{"formula": "CH3NC on the mixed aluminum/rhodium-terminated RhAl (110) surface", "xc": "r2SCAN+rVV10//rev-vdW-DF2", "remark": "the same calculation in rev-vdW-DF2 missed its lab check", "E_form (ref. CH4(g), NH3(g), H2(g)) [eV]": 2.75}
{"formula": "RuF adsorbed on Ru(0001) with a precoverage of 7.9 SiF nm⁻²", "case": "surface cell area 1.02 nm²", "xc": "rev-vdW-DF2", "remark": "this method missed its lab check on clean surfaces; the layer rearranges into a lower form than its reference; the search may have missed a lower arrangement of the layer", "formation energy with Ru(s), HF(g) and H2(g) as reference states [eV]": 0.65, "change in adsorption energy relative to the clean surface (positive = weaker binding) [eV]": 0.40}
{"formula": "N on O's site in amorphous In-Ga-Zn oxide (In:Ga:Zn = 1:1:2)", "case": "at an O site originally bonded to In at 2.04 Å, Zn at 2.07 Å, Zn at 2.10 Å, In at 2.17 Å, Fermi level at the conduction band minimum, against ½N2 and ½O2", "xc": "HSE06 (relaxed in HSE06)", "remark": "a learned potential made the glass; not checked against measurements, and a related check on crystals missed; one site in one model", "E^f (q = +1) [eV]": 5.23, "E^f (q = 0) [eV]": 4.60, "E^f (q = -1) [eV]": 3.56}
{"formula": "Al(iPr-amd)Cl adsorbed on Al/Co-terminated CoAl(110)", "case": "iPr-amd: N,N'-diisopropylacetamidinate", "xc": "r2SCAN+rVV10//rev-vdW-DF2", "remark": "the same calculation in rev-vdW-DF2 missed its lab check; the program warned about an electronic state; the slab's lower magnetic state isn't used", "formation energy w.r.t. Al(s) + CH4(g) + NH3(g) + HCl(g) + H2(g) [eV]": 2.85}
{"formula": "N_O in amorphous In-Ga-Zn-O (In:Ga:Zn = 5:1:3)", "case": "n-type limit (E_F at the CBM), chemical potentials set by ½N2 and ½O2, original first shell of the O site: Zn at 1.99 Å, In at 2.05 and 2.09 Å", "xc": "HISS", "remark": "a learned potential made the glass; not checked against measurements, and a related check on crystals missed; a single hole may be bound too weakly; one site in one model", "E^f (q = 0) [eV]": 4.59}
{"formula": "CCHC/Ir(211)", "xc": "optB88-vdW//rev-vdW-DF2", "remark": "the same calculation in rev-vdW-DF2 missed its lab check", "formation energy relative to CH4(g) and H2(g) [eV]": 3.37}
{"formula": "interstitial O atom in the vicinity of the a-HfO2/a-InGaZn4O7 interface", "case": "3.1 Å into the amorphous InGaZn4O7 from interface 1, bonded to 1 Ga + 1 In + 2 Zn at charge 0, bonded to 1 Ga + 1 In + 2 Zn at charge -2, Fermi level at the VBM of amorphous InGaZn4O7, against O2 molecules", "xc": "r2SCAN", "remark": "one site in one model; includes a wider rearrangement of the stack; not checked against measurements", "defect formation energy E_f for q = 0 [eV]": 0.33, "defect formation energy E_f for q = -1 [eV]": 1.33, "defect formation energy E_f for q = -2 [eV]": 2.21}
{"formula": "self-trapped hole center in the peroxide configuration (q = +2) in a-InGaZnO4 (quench rate 3 K ps⁻¹)", "case": "in a few-Å radius around an O site at the VB edge (original nearest neighbors Ga 1.82 Å, Zn 1.89 Å, Zn 1.90 Å), E_F at the CB edge, perfect film as reference", "xc": "DD-PBE0", "remark": "a learned potential made the glass; not checked against measurements, and a related check on crystals missed; one site in one model", "E^f (q = +2) [eV]": 4.25}